{"compound": "Cs3AgP2O8", "space_group": "C2/m", "method": "DFT-r2SCAN", "oxygen 2p occupation number per atom": 5.0, "O 2p-band center vs. VBM (occupied states) [eV]": -2.35}